## Ti2WAl [Fm-3m], (110)-oriented surface, 6.7 Å thin film
HSE06 hybrid DFT results
calculated band gap: 0.00 eV

## ZrIrSi, thin (100)-oriented layer, t ≈ 13 Å, outermost Si atoms replaced with Ge
optB88-vdW results
calculated band gap: 0.00 eV

## Ag3GaAl2 [Pmmn], (010) surface, 4.4 Å film
HSE06 hybrid DFT results
calculated band gap: 0.00 eV

## Ag5Te2Se [C2/c], (110)-oriented surface, 8.7 Å thin film
HSE03 results
calculated band gap: 0.16 eV